Computed values

DFT (PBEsol) gives TaB4 (P63/mmc) (remark: without LO-TO splitting) a highest phonon wavenumber at q = 0 (without LO–TO splitting) of 935 cm^-1.
r2SCAN meta-GGA gives PtAu₂Zn (No. 123) a formation energy of -0.26 eV/atom.
SG4 predicts that Cd₃Hg₃Se₅Te (No. 156) has a volume per atom of 29.5 Å^3/atom.
r2SCAN meta-GGA gives ScGa₂N₃ (No. 36) a formation energy of -1.03 eV/atom.
DFT-LDA predicts that IrCo2Ga3 (P4/mmm) has a magnetic moment of 0.04 μB per atom.
optB88-vdW predicts that Cs₂CaS₂ (No. 72) has a highest zone-center phonon frequency of the computed cell of 314.1 cm^-1.
r2SCAN+rVV10 predicts that Pt₂CuGa (No. 123) has a formation energy of -0.52 eV/atom.
DFT (PBEsol) predicts that AlInO₂ (No. 107) has a modulus of rigidity (Hill average) of 37.47 GPa, an isotropic Young's modulus in the Voigt–Reuss–Hill (VRH) scheme of 101.0 GPa, a C11 of 160.0 GPa, a C12 of 146.9 GPa and a C13 of 52.45 GPa.
DFT (PBEsol) predicts that Pt5Au (P4/mmm) has a volume per atom of 15.3 Å^3/atom.
r2SCAN+D4 gives LiLa2CuO2S2 (P-4m2) (+1.6% biaxial strain in the (100) plane) a strain-induced change in total energy of 4.384 meV atom⁻¹ and a mean in-plane stress σ_∥ (positive = tensile) of 2.533 GPa.
DFT (PBEsol) gives CdZn₃S₃Se (No. 156) (remark: without LO-TO splitting) a highest phonon wavenumber at q = 0 (without LO–TO splitting) of 336 cm^-1.
PET-OMat-S (machine-learned potential) predicts that D023 Pd₃In (+2% strain applied along the [001] axis) (remark: without LO-TO splitting) has a highest phonon wavenumber at q = 0 (without LO–TO splitting) of 191 cm^-1.
HSE06 hybrid DFT predicts that BaRhSi₂ (No. 166) has a calculated electronic band gap of 0.00 eV.
HSE06 hybrid DFT predicts that Fe₂Co₃Ge (No. 164) has a C13 of 101.0 GPa, a C33 of 366.5 GPa, a C44 of 96.04 GPa, a maximum local spin moment of 3.315 μ_B, a ν_VRH of 0.261 and a longitudinal wave speed c_L in a polycrystal of 6.270 km s⁻¹.
mBJ predicts that Ba₂LaRuO₆ (No. 2) (remark: not the ground state) has a magnetic moment of 0.30 μB per atom.
DFT (PBEsol) gives Ba₂CaPb₃S₆ (No. 12) a longitudinal wave speed c_L in a polycrystal of 3.959 km s⁻¹, an isotropic aggregate V_S of 2.199 km s⁻¹ and a Debye characteristic temperature from elastic data of 242.3 K.